Relaxed structures from a DFT study of SiH3SiH2SiH2 adsorbed on Si-terminated tetragonal MoSi2(112) precovered with 9.7 CO per nm²

They can include metastable forms and reference structures, such as a clean host or a free molecule. Learned potentials proposed many of the starting structures, and made any amorphous part.

A slab (C12H7Mo24O12Si63), relaxed in rev-vdW-DF2 with the first 48 atoms held:
118
Lattice="12.8556 0 0 -3.222 9.6417 0 0 0 27.5" pbc="T T F"
Si 3.178 3.18 6
Si 9.606 3.18 6
Si -0.039 6.394 6
Si 6.389 6.394 6
Si 3.172 9.608 6
Si 9.6 9.608 6
Si 5.609 2.397 6.673
Si 12.036 2.397 6.673
Si 2.392 5.611 6.673
Si 8.82 5.611 6.673
Si -0.825 8.825 6.673
Si 5.603 8.825 6.673
Mo 1.581 1.583 7.321
Mo 8.009 1.583 7.321
Mo 4.793 4.797 7.321
Mo 11.22 4.797 7.321
Mo 1.576 8.011 7.321
Mo 8.004 8.011 7.321
Si 3.982 0.769 7.968
Si 10.41 0.769 7.968
Si 0.765 3.983 7.968
Si 7.193 3.983 7.968
Si 3.977 7.197 7.968
Si 10.404 7.197 7.968
Si 3.196 3.199 8.641
Si 9.624 3.199 8.641
Si -0.02 6.413 8.641
Si 6.407 6.413 8.641
Si 3.191 9.627 8.641
Si 9.619 9.627 8.641
Mo 5.597 2.385 9.289
Mo 12.024 2.385 9.289
Mo 2.38 5.599 9.289
Mo 8.808 5.599 9.289
Mo -0.836 8.813 9.289
Mo 5.591 8.813 9.289
Si 1.57 1.571 9.937
Si 7.997 1.571 9.937
Si 4.781 4.785 9.937
Si 11.209 4.785 9.937
Si 1.564 7.999 9.937
Si 7.992 7.999 9.937
Si 4 0.787 10.609
Si 10.428 0.787 10.609
Si 0.784 4.001 10.609
Si 7.212 4.001 10.609
Si 3.995 7.215 10.609
Si 10.423 7.215 10.609
Mo 3.182 3.204 11.292
Mo 9.598 3.169 11.293
Mo -0.037 6.38 11.317
Mo 6.399 6.415 11.303
Mo 3.168 9.612 11.298
Mo 9.616 9.636 11.271
Si 2.363 5.63 11.839
Si 5.524 8.912 11.803
Si 5.61 2.378 11.921
Si 12.054 2.366 11.899
Si 8.81 5.563 11.878
Si -0.822 8.799 12.007
Si 8.226 8.033 12.449
Si 4.852 4.838 12.554
Si 11.251 4.78 12.611
Si 1.588 1.523 12.707
Si 7.967 1.538 12.737
Si 1.527 8.036 12.76
Mo 10.438 0.754 13.26
Mo 4.051 0.878 13.257
Mo 0.789 3.972 13.34
Mo 10.422 7.097 13.292
Mo 7.247 4.047 13.389
Mo 4.018 7.197 13.377
Si 9.602 3.194 13.735
Si 3.264 3.284 13.765
Si 6.357 7.904 13.802
Si -0.026 0.179 13.938
Si 3.159 9.636 13.93
Si 0.108 6.428 13.992
Si 2.451 5.583 14.443
Si 8.122 6.303 14.376
Si 5.528 2.583 14.633
Si 11.671 2.78 14.658
Si 5.584 5.539 14.883
C 10.52 6.093 14.991
C 9.736 0.563 15.124
C 1.16 3.079 15.073
Si -1.575 8.557 15.116
C 3.661 0.717 15.261
C 7.785 3.744 15.29
C 3.938 7.769 15.309
C 6.409 1.174 15.664
C 0.033 7.492 15.681
C 4.973 3.955 15.98
O 10.546 5.453 15.983
C 7.08 6.445 16.032
O 1.455 2.604 16.111
O 9.359 0.496 16.223
C 2.373 5.445 16.299
O 3.624 0.815 16.421
O 7.979 3.622 16.436
O 3.985 7.944 16.46
O 0.795 7.569 16.598
O 6.59 0.919 16.8
C -2.252 8.141 16.83
Si 11.474 2.894 17.049
H 8.727 9.469 16.97
O 4.726 3.828 17.142
O 7.096 6.928 17.122
H 10.062 3.228 17.36
O 2.343 5.259 17.428
H -0.489 4.007 17.489
O -2.194 7.794 17.925
Si 11.998 0.857 18.064
H 0.549 0.898 18.57
H 9.089 0.203 19.145
Si 10.46 0.239 19.727
H 7.607 8.542 20.271
H 10.516 1.25 20.823

A slab (C12H7Mo24O12Si63), relaxed in rev-vdW-DF2 with the first 48 atoms held:
118
Lattice="12.8556 0 0 -3.222 9.6417 0 0 0 27.5" pbc="T T F"
Si 3.178 3.18 6
Si 9.606 3.18 6
Si -0.039 6.394 6
Si 6.389 6.394 6
Si 3.172 9.608 6
Si 9.6 9.608 6
Si 5.609 2.397 6.673
Si 12.036 2.397 6.673
Si 2.392 5.611 6.673
Si 8.82 5.611 6.673
Si -0.825 8.825 6.673
Si 5.603 8.825 6.673
Mo 1.581 1.583 7.321
Mo 8.009 1.583 7.321
Mo 4.793 4.797 7.321
Mo 11.22 4.797 7.321
Mo 1.576 8.011 7.321
Mo 8.004 8.011 7.321
Si 3.982 0.769 7.968
Si 10.41 0.769 7.968
Si 0.765 3.983 7.968
Si 7.193 3.983 7.968
Si 3.977 7.197 7.968
Si 10.404 7.197 7.968
Si 3.196 3.199 8.641
Si 9.624 3.199 8.641
Si -0.02 6.413 8.641
Si 6.407 6.413 8.641
Si 3.191 9.627 8.641
Si 9.619 9.627 8.641
Mo 5.597 2.385 9.289
Mo 12.024 2.385 9.289
Mo 2.38 5.599 9.289
Mo 8.808 5.599 9.289
Mo -0.836 8.813 9.289
Mo 5.591 8.813 9.289
Si 1.57 1.571 9.937
Si 7.997 1.571 9.937
Si 4.781 4.785 9.937
Si 11.209 4.785 9.937
Si 1.564 7.999 9.937
Si 7.992 7.999 9.937
Si 4 0.787 10.609
Si 10.428 0.787 10.609
Si 0.784 4.001 10.609
Si 7.212 4.001 10.609
Si 3.995 7.215 10.609
Si 10.423 7.215 10.609
Mo -0.02 6.425 11.227
Mo 3.213 3.185 11.323
Mo 9.623 3.169 11.258
Mo 6.381 6.379 11.285
Mo 3.165 9.616 11.298
Mo 9.599 9.623 11.301
Si 5.616 2.449 11.864
Si 12.021 2.392 11.87
Si 2.352 5.563 11.941
Si -0.833 8.804 11.923
Si 5.55 8.785 11.909
Si 8.878 5.596 11.964
Si 1.556 1.604 12.533
Si 8.037 1.548 12.626
Si -1.595 4.948 12.61
Si 8.02 7.98 12.616
Si 1.529 8.081 12.571
Si 4.713 4.802 12.851
Mo 0.696 3.921 13.137
Mo 7.397 3.95 13.247
Mo -2.4 7.299 13.225
Mo 10.431 0.804 13.317
Mo 4.01 0.876 13.295
Mo 3.82 7.299 13.469
Si 9.745 3.237 13.716
Si 12.781 0.035 13.83
Si 6.421 0.13 13.823
Si 6.71 6.246 13.846
Si 2.826 3.164 13.988
Si 5.67 2.593 14.41
Si 1.509 5.953 14.366
Si 6.1 8.49 14.447
C 11.361 4.033 14.453
Si -0.521 8.72 14.487
Si -0.553 2.389 14.743
C 4.356 3.924 14.73
Si -0.815 6.293 14.952
C 9.481 7.082 14.971
C 9.793 1.184 15.169
C 7.905 4.173 15.174
C 3.716 1.066 15.262
C 3.129 7.84 15.251
Si 5.032 6.237 15.441
C -2.019 9.532 15.372
O -1.528 4.892 15.555
O 4.473 4.718 15.89
O 8.955 7.045 16.009
C 6.288 1.911 16.073
C 1.773 5.474 16.185
O 9.429 1.437 16.255
O 8.139 4.301 16.311
C -0.323 7.549 16.251
C 5.68 7.816 16.343
O 2.714 8.203 16.294
O 3.618 1.213 16.422
O -2.382 9.551 16.518
O 6.661 1.661 17.124
Si -0.23 2.392 17.137
H 1.261 2.446 17.25
O 1.803 5.25 17.309
O -0.007 7.854 17.349
O 5.73 8.287 17.433
H -0.733 3.744 17.526
H 8.007 9.233 17.746
Si 11.68 0.762 18.542
H 8.996 2.458 18.936
H -0.061 0.323 19.44
Si 9.956 1.723 19.81
H 9.218 0.678 20.58
H 10.557 2.694 20.773

A slab (C12H7Mo24O12Si63), relaxed in rev-vdW-DF2 with the first 48 atoms held:
118
Lattice="12.8556 0 0 -3.222 9.6417 0 0 0 27.5" pbc="T T F"
Si 3.178 3.18 6
Si 9.606 3.18 6
Si -0.039 6.394 6
Si 6.389 6.394 6
Si 3.172 9.608 6
Si 9.6 9.608 6
Si 5.609 2.397 6.673
Si 12.036 2.397 6.673
Si 2.392 5.611 6.673
Si 8.82 5.611 6.673
Si -0.825 8.825 6.673
Si 5.603 8.825 6.673
Mo 1.581 1.583 7.321
Mo 8.009 1.583 7.321
Mo 4.793 4.797 7.321
Mo 11.22 4.797 7.321
Mo 1.576 8.011 7.321
Mo 8.004 8.011 7.321
Si 3.982 0.769 7.968
Si 10.41 0.769 7.968
Si 0.765 3.983 7.968
Si 7.193 3.983 7.968
Si 3.977 7.197 7.968
Si 10.404 7.197 7.968
Si 3.196 3.199 8.641
Si 9.624 3.199 8.641
Si -0.02 6.413 8.641
Si 6.407 6.413 8.641
Si 3.191 9.627 8.641
Si 9.619 9.627 8.641
Mo 5.597 2.385 9.289
Mo 12.024 2.385 9.289
Mo 2.38 5.599 9.289
Mo 8.808 5.599 9.289
Mo -0.836 8.813 9.289
Mo 5.591 8.813 9.289
Si 1.57 1.571 9.937
Si 7.997 1.571 9.937
Si 4.781 4.785 9.937
Si 11.209 4.785 9.937
Si 1.564 7.999 9.937
Si 7.992 7.999 9.937
Si 4 0.787 10.609
Si 10.428 0.787 10.609
Si 0.784 4.001 10.609
Si 7.212 4.001 10.609
Si 3.995 7.215 10.609
Si 10.423 7.215 10.609
Mo 3.169 3.188 11.337
Mo 9.627 3.167 11.281
Mo -0.025 6.392 11.257
Mo 6.372 6.389 11.283
Mo 3.18 9.61 11.309
Mo 9.601 9.627 11.308
Si 5.609 2.42 11.905
Si 12.035 2.391 11.9
Si 2.359 5.59 11.863
Si 8.842 5.607 11.948
Si -0.834 8.802 11.907
Si 5.592 8.801 11.884
Si 1.558 1.568 12.634
Si 8.063 1.556 12.636
Si -1.619 4.856 12.605
Si 8.031 8.003 12.635
Si 1.531 8.073 12.565
Si 4.796 4.825 12.675
Mo 7.276 3.975 13.202
Mo -2.37 7.264 13.219
Mo 4.026 0.843 13.334
Mo 10.451 0.811 13.354
Mo 0.787 3.964 13.356
Mo 3.883 7.297 13.474
Si 6.396 0.077 13.811
Si 9.541 3.236 13.76
Si 6.757 6.289 13.837
Si 12.811 0.042 13.87
Si 3.141 3.202 13.904
Si 1.859 6.043 14.324
Si -0.457 6.193 14.482
Si 6.08 8.506 14.473
Si 5.646 2.616 14.55
Si -0.693 8.726 14.566
Si 11.625 3.029 14.664
C 9.615 6.913 15.007
C 1.183 3.181 15.135
C 4.306 3.713 15.201
C 7.566 4.178 15.178
C 3.94 0.828 15.344
C 3.245 7.903 15.259
C 10.476 0.699 15.372
C 6.81 1.325 15.376
Si 5.058 6.2 15.423
C -2.131 9.606 15.535
O 4.484 4.756 16.067
O 9.179 6.782 16.074
C -0.339 7.363 16.067
O 1.407 2.747 16.205
C 1.857 5.629 16.189
O 7.523 1.154 16.316
O 7.677 4.282 16.335
O 2.828 8.209 16.32
C 5.832 7.68 16.357
O 10.546 0.658 16.537
O 3.949 0.862 16.51
O 0.727 0.058 16.666
Si 11.28 3.473 16.996
H -1.266 4.946 16.969
H 9.798 3.347 17.122
O -0.233 7.488 17.238
O 1.725 5.428 17.307
O 6.115 8.015 17.459
H 0.933 2.52 18.789
H 8.666 8.974 18.827
Si -0.552 2.524 18.902
Si 11.413 0.482 19.64
H 9.925 0.569 19.612
H -0.928 3.578 19.904
H 11.865 0.313 21.055

A slab (C12H7Mo24O12Si63), relaxed in rev-vdW-DF2 with the first 48 atoms held:
118
Lattice="12.8556 0 0 -3.222 9.6417 0 0 0 27.5" pbc="T T F"
Si 3.178 3.18 6
Si 9.606 3.18 6
Si -0.039 6.394 6
Si 6.389 6.394 6
Si 3.172 9.608 6
Si 9.6 9.608 6
Si 5.609 2.397 6.673
Si 12.036 2.397 6.673
Si 2.392 5.611 6.673
Si 8.82 5.611 6.673
Si -0.825 8.825 6.673
Si 5.603 8.825 6.673
Mo 1.581 1.583 7.321
Mo 8.009 1.583 7.321
Mo 4.793 4.797 7.321
Mo 11.22 4.797 7.321
Mo 1.576 8.011 7.321
Mo 8.004 8.011 7.321
Si 3.982 0.769 7.968
Si 10.41 0.769 7.968
Si 0.765 3.983 7.968
Si 7.193 3.983 7.968
Si 3.977 7.197 7.968
Si 10.404 7.197 7.968
Si 3.196 3.199 8.641
Si 9.624 3.199 8.641
Si -0.02 6.413 8.641
Si 6.407 6.413 8.641
Si 3.191 9.627 8.641
Si 9.619 9.627 8.641
Mo 5.597 2.385 9.289
Mo 12.024 2.385 9.289
Mo 2.38 5.599 9.289
Mo 8.808 5.599 9.289
Mo -0.836 8.813 9.289
Mo 5.591 8.813 9.289
Si 1.57 1.571 9.937
Si 7.997 1.571 9.937
Si 4.781 4.785 9.937
Si 11.209 4.785 9.937
Si 1.564 7.999 9.937
Si 7.992 7.999 9.937
Si 4 0.787 10.609
Si 10.428 0.787 10.609
Si 0.784 4.001 10.609
Si 7.212 4.001 10.609
Si 3.995 7.215 10.609
Si 10.423 7.215 10.609
Mo -0.02 6.423 11.228
Mo 3.211 3.187 11.322
Mo 9.624 3.169 11.258
Mo 6.378 6.382 11.287
Mo 3.172 9.623 11.313
Mo 9.599 9.622 11.302
Si 12.021 2.392 11.872
Si 5.611 2.45 11.908
Si 2.356 5.561 11.937
Si -0.833 8.803 11.919
Si 5.556 8.788 11.912
Si 8.874 5.592 11.968
Si 1.559 1.605 12.536
Si 8.048 1.554 12.592
Si -1.596 4.941 12.612
Si 8.023 7.979 12.615
Si 1.524 8.065 12.564
Si 4.711 4.803 12.864
Mo 0.698 3.923 13.132
Mo 7.389 3.943 13.23
Mo -2.401 7.295 13.225
Mo 10.437 0.807 13.314
Mo 4.012 0.876 13.292
Mo 3.844 7.304 13.455
Si 9.734 3.235 13.726
Si 12.787 0.034 13.831
Si 6.365 0.066 13.846
Si 6.723 6.237 13.848
Si 2.821 3.168 13.997
Si 5.633 2.655 14.446
Si 1.494 5.954 14.351
Si 6.13 8.49 14.441
C 11.357 4.023 14.46
Si -0.525 8.717 14.482
Si -0.524 2.397 14.748
C 4.32 3.95 14.768
Si -0.824 6.28 14.946
C 9.484 7.049 14.968
C 9.9 1.192 15.2
C 7.773 4.089 15.2
C 3.777 1.07 15.274
C 3.161 7.768 15.265
C -2.012 9.528 15.378
C 6.533 1.367 15.53
Si 5.048 6.257 15.45
O -1.538 4.886 15.561
O 4.417 4.772 15.909
O 8.956 6.981 16.003
C 1.755 5.465 16.174
C -0.321 7.544 16.242
O 9.628 1.449 16.309
O 7.942 4.17 16.349
C 5.736 7.82 16.343
O 2.73 8.084 16.317
O 3.695 1.204 16.433
O -2.378 9.54 16.523
O 6.898 1.108 16.622
Si -0.179 2.39 17.14
H 1.315 2.437 17.221
O 1.766 5.234 17.296
O -0.004 7.843 17.34
O 5.839 8.276 17.434
H -0.665 3.754 17.51
H 8.108 9.224 17.88
Si 11.745 0.807 18.613
H 8.946 2.332 18.936
H 0.02 0.449 19.527
Si 9.995 1.779 19.838
H 9.385 0.765 20.748
H 10.557 2.889 20.665

A slab (C12H7Mo24O12Si63), relaxed in rev-vdW-DF2 with the first 48 atoms held:
118
Lattice="12.8556 0 0 -3.222 9.6417 0 0 0 27.5" pbc="T T F"
Si 3.178 3.18 6
Si 9.606 3.18 6
Si -0.039 6.394 6
Si 6.389 6.394 6
Si 3.172 9.608 6
Si 9.6 9.608 6
Si 5.609 2.397 6.673
Si 12.036 2.397 6.673
Si 2.392 5.611 6.673
Si 8.82 5.611 6.673
Si -0.825 8.825 6.673
Si 5.603 8.825 6.673
Mo 1.581 1.583 7.321
Mo 8.009 1.583 7.321
Mo 4.793 4.797 7.321
Mo 11.22 4.797 7.321
Mo 1.576 8.011 7.321
Mo 8.004 8.011 7.321
Si 3.982 0.769 7.968
Si 10.41 0.769 7.968
Si 0.765 3.983 7.968
Si 7.193 3.983 7.968
Si 3.977 7.197 7.968
Si 10.404 7.197 7.968
Si 3.196 3.199 8.641
Si 9.624 3.199 8.641
Si -0.02 6.413 8.641
Si 6.407 6.413 8.641
Si 3.191 9.627 8.641
Si 9.619 9.627 8.641
Mo 5.597 2.385 9.289
Mo 12.024 2.385 9.289
Mo 2.38 5.599 9.289
Mo 8.808 5.599 9.289
Mo -0.836 8.813 9.289
Mo 5.591 8.813 9.289
Si 1.57 1.571 9.937
Si 7.997 1.571 9.937
Si 4.781 4.785 9.937
Si 11.209 4.785 9.937
Si 1.564 7.999 9.937
Si 7.992 7.999 9.937
Si 4 0.787 10.609
Si 10.428 0.787 10.609
Si 0.784 4.001 10.609
Si 7.212 4.001 10.609
Si 3.995 7.215 10.609
Si 10.423 7.215 10.609
Mo 12.831 0.005 11.283
Mo 3.18 3.183 11.343
Mo 9.609 3.167 11.296
Mo -0.054 6.39 11.295
Mo 6.409 6.407 11.304
Mo 3.171 9.608 11.327
Si 8.901 5.546 11.809
Si 2.362 5.588 11.838
Si 5.59 2.394 11.938
Si 12.035 2.413 11.907
Si -0.845 8.79 11.897
Si 5.555 8.829 11.901
Si 8.001 8.222 12.423
Si 4.825 4.839 12.607
Si 1.558 1.56 12.688
Si 8.028 1.575 12.653
Si 11.221 4.852 12.723
Si 1.487 7.972 12.722
Mo 10.446 0.841 13.35
Mo 7.222 4.037 13.316
Mo 10.318 7.247 13.251
Mo 4.012 0.792 13.356
Mo 0.813 3.957 13.355
Mo 4.042 7.219 13.405
Si 12.793 0.068 13.844
Si 9.517 3.236 13.777
Si 7.809 6.403 13.794
Si 3.179 9.589 13.828
Si 3.215 3.225 13.966
Si 0.021 6.418 14.016
Si 2.266 5.762 14.416
Si 6.23 8.264 14.373
Si 5.618 2.499 14.581
Si -1.044 9.06 14.569
Si 11.626 2.992 14.668
Si 5.54 5.799 14.954
C 1.131 3.103 15.107
C 9.993 6.615 15.128
C 6.832 1.215 15.34
C 7.533 4.034 15.307
C 3.597 7.821 15.267
C 4.136 0.622 15.351
C 10.298 0.665 15.366
C 4.34 3.554 15.39
C -0.267 7.538 15.62
O 4.719 4.726 15.987
C 6.324 7.253 16.092
O 1.339 2.633 16.171
O 9.811 6.307 16.238
C 1.421 0.021 16.311
O 7.527 1.068 16.299
C 2.151 5.526 16.252
O 3.405 8.024 16.406
O 4.257 0.512 16.509
O 10.328 0.598 16.528
O 7.702 4.04 16.459
O -0.19 7.305 16.79
Si 11.395 3.459 17.008
H -0.857 4.83 17.011
H 9.921 3.586 17.187
O 6.795 7.345 17.18
O -2.263 9.39 17.323
O 2.023 5.319 17.373
Si -0.631 2.333 18.894
H 0.861 2.317 18.909
H 11.697 0.941 18.987
H -0.954 5.067 20.467
H 9.91 3.677 20.606
Si 11.401 3.671 20.642
H -0.992 3.145 21.96

A slab (C12H7Mo24O12Si63), relaxed in rev-vdW-DF2 with the first 48 atoms held:
118
Lattice="12.8556 0 0 -3.222 9.6417 0 0 0 27.5" pbc="T T F"
Si 3.178 3.18 6
Si 9.606 3.18 6
Si -0.039 6.394 6
Si 6.389 6.394 6
Si 3.172 9.608 6
Si 9.6 9.608 6
Si 5.609 2.397 6.673
Si 12.036 2.397 6.673
Si 2.392 5.611 6.673
Si 8.82 5.611 6.673
Si -0.825 8.825 6.673
Si 5.603 8.825 6.673
Mo 1.581 1.583 7.321
Mo 8.009 1.583 7.321
Mo 4.793 4.797 7.321
Mo 11.22 4.797 7.321
Mo 1.576 8.011 7.321
Mo 8.004 8.011 7.321
Si 3.982 0.769 7.968
Si 10.41 0.769 7.968
Si 0.765 3.983 7.968
Si 7.193 3.983 7.968
Si 3.977 7.197 7.968
Si 10.404 7.197 7.968
Si 3.196 3.199 8.641
Si 9.624 3.199 8.641
Si -0.02 6.413 8.641
Si 6.407 6.413 8.641
Si 3.191 9.627 8.641
Si 9.619 9.627 8.641
Mo 5.597 2.385 9.289
Mo 12.024 2.385 9.289
Mo 2.38 5.599 9.289
Mo 8.808 5.599 9.289
Mo -0.836 8.813 9.289
Mo 5.591 8.813 9.289
Si 1.57 1.571 9.937
Si 7.997 1.571 9.937
Si 4.781 4.785 9.937
Si 11.209 4.785 9.937
Si 1.564 7.999 9.937
Si 7.992 7.999 9.937
Si 4 0.787 10.609
Si 10.428 0.787 10.609
Si 0.784 4.001 10.609
Si 7.212 4.001 10.609
Si 3.995 7.215 10.609
Si 10.423 7.215 10.609
Mo 3.186 3.201 11.205
Mo 0.001 0.007 11.319
Mo 9.594 3.187 11.279
Mo -0.057 6.402 11.253
Mo 6.433 6.433 11.29
Mo 3.229 9.6 11.278
Si 8.888 5.543 11.824
Si 5.541 2.397 11.945
Si 2.399 5.553 11.924
Si -0.838 8.783 11.91
Si 5.558 8.838 11.904
Si 12.027 2.39 11.973
Si 8.021 8.243 12.448
Si 11.226 4.834 12.638
Si 1.572 8 12.577
Si 7.999 1.575 12.67
Si 1.662 1.727 12.668
Si 4.582 4.658 12.928
Mo 4.029 0.664 13.069
Mo 0.71 4.059 13.167
Mo 10.378 0.881 13.277
Mo 7.174 3.974 13.292
Mo 10.418 7.236 13.302
Mo 4.026 7.265 13.358
Si 6.316 0.005 13.842
Si 9.531 3.301 13.789
Si 7.808 6.344 13.78
Si -2.864 9.594 13.996
Si -0.2 6.28 14.102
Si 6.272 8.295 14.323
C 2.165 0.955 14.395
Si 5.211 2.423 14.428
Si 2.102 5.91 14.432
Si -0.692 2.58 14.656
Si -0.419 8.821 14.692
C 4.09 3.892 14.783
Si 5.584 5.844 14.926
Si 2.248 3.436 15.075
C 9.751 0.952 15.182
C 9.851 6.953 15.218
C 7.394 3.815 15.295
C 3.645 7.699 15.281
O 2.154 1.792 15.515
C 10.71 3.524 15.475
C 12.526 0.918 15.58
C 6.244 1.271 15.557
O 4.689 4.729 15.799
C -0.43 5.847 15.954
C 6.35 7.306 16.074
O 9.383 1.012 16.286
C 2.206 4.861 16.337
O 9.588 6.832 16.344
O 7.539 3.781 16.446
O 3.485 7.884 16.421
O 10.307 3.866 16.538
O 12.31 0.469 16.677
O 6.463 0.968 16.679
O -0.575 5.587 17.059
Si -0.148 8.844 17.079
O 6.762 7.433 17.177
H 1.026 7.955 17.333
H 4.119 2.276 17.358
O 2.231 5.249 17.451
H -1.354 8.172 17.653
H 0.536 2.842 17.755
Si 3.328 1.29 18.154
Si 1.277 2.192 18.878
H 4.137 0.945 19.369
H 0.439 1.11 19.465
H 1.566 3.223 19.918

A slab (C12Mo24O12Si60), relaxed in rev-vdW-DF2 with the first 48 atoms held:
108
Lattice="12.8556 0 0 -3.222 9.6417 0 0 0 27.5" pbc="T T F"
Si 3.178 3.18 6
Si 9.606 3.18 6
Si -0.039 6.394 6
Si 6.389 6.394 6
Si 3.172 9.608 6
Si 9.6 9.608 6
Si 5.609 2.397 6.673
Si 12.036 2.397 6.673
Si 2.392 5.611 6.673
Si 8.82 5.611 6.673
Si -0.825 8.825 6.673
Si 5.603 8.825 6.673
Mo 1.581 1.583 7.321
Mo 8.009 1.583 7.321
Mo 4.793 4.797 7.321
Mo 11.22 4.797 7.321
Mo 1.576 8.011 7.321
Mo 8.004 8.011 7.321
Si 3.982 0.769 7.968
Si 10.41 0.769 7.968
Si 0.765 3.983 7.968
Si 7.193 3.983 7.968
Si 3.977 7.197 7.968
Si 10.404 7.197 7.968
Si 3.196 3.199 8.641
Si 9.624 3.199 8.641
Si -0.02 6.413 8.641
Si 6.407 6.413 8.641
Si 3.191 9.627 8.641
Si 9.619 9.627 8.641
Mo 5.597 2.385 9.289
Mo 12.024 2.385 9.289
Mo 2.38 5.599 9.289
Mo 8.808 5.599 9.289
Mo -0.836 8.813 9.289
Mo 5.591 8.813 9.289
Si 1.57 1.571 9.937
Si 7.997 1.571 9.937
Si 4.781 4.785 9.937
Si 11.209 4.785 9.937
Si 1.564 7.999 9.937
Si 7.992 7.999 9.937
Si 4 0.787 10.609
Si 10.428 0.787 10.609
Si 0.784 4.001 10.609
Si 7.212 4.001 10.609
Si 3.995 7.215 10.609
Si 10.423 7.215 10.609
Mo 3.181 3.202 11.223
Mo 3.226 9.586 11.241
Mo 9.609 3.183 11.276
Mo -0.027 6.408 11.258
Mo 6.402 6.418 11.254
Mo 9.62 9.64 11.336
Si -0.835 8.832 11.846
Si 5.569 2.418 11.862
Si 12.04 2.38 11.938
Si 2.381 5.555 11.934
Si 5.589 8.825 11.884
Si 8.817 5.599 11.992
Si 1.595 8.039 12.52
Si 11.23 4.843 12.585
Si 8.064 8.039 12.617
Si 8.043 1.547 12.683
Si 1.669 1.684 12.707
Si 4.591 4.683 12.959
Mo 4.057 0.711 13.076
Mo 7.219 3.917 13.223
Mo 0.723 4.026 13.205
Mo -2.371 7.257 13.209
Mo 10.412 0.871 13.292
Mo 3.915 7.309 13.439
Si 6.416 0.166 13.769
Si 9.582 3.346 13.777
Si 6.63 6.213 13.758
Si -2.922 9.572 14.022
Si -0.264 6.2 14.218
Si -0.442 8.665 14.289
Si 5.316 2.501 14.383
Si 6.218 8.469 14.405
C 2.24 0.846 14.483
Si 2.09 5.808 14.459
Si -0.69 2.507 14.646
C 4.102 3.913 14.802
C 9.555 6.935 14.968
C 9.694 1.135 15.137
Si 2.283 3.32 15.085
C 7.547 4.018 15.207
C 3.212 7.894 15.218
C 10.842 3.646 15.427
Si 5.084 6.232 15.478
O 2.279 1.677 15.591
C -0.274 0.906 15.67
O 4.612 4.696 15.923
O 9.047 6.8 16.002
C -0.532 6.372 16.106
O 9.242 1.306 16.205
C 5.694 1.881 16.158
C 2.031 4.756 16.318
C 5.967 7.756 16.306
O 2.757 8.201 16.262
O 7.695 4.107 16.357
O 10.578 4.216 16.434
O 12.356 0.511 16.779
O 5.81 1.487 17.222
O -0.754 6.614 17.203
O 1.782 5.102 17.424
O 6.293 8.14 17.38
